DFT results

- amorphous In-Ga oxide (In:Ga = 1:2), O atom (bonded to 1 In and 2 Ga; 2.69 Å from the defect) at an O vacancy holding one H (charge -1; as H on metal; the missing O was bonded to 3 Ga; nearest metals Ga at 1.6 Å, In at 2.2 Å, Ga at 2.3 Å, Ga at 2.9 Å and Ga at 3.4 Å): HSE06 on r2SCAN geometries (remark: such values missed their lab check; a learned potential made the glass; metals trap two of the electrons, and in HSE06 such forms are almost never as stable as charge +1; the sign means little, as η is near 1) ¹⁷O quadrupole coupling C_Q (eQV_zz/h) -5.75 MHz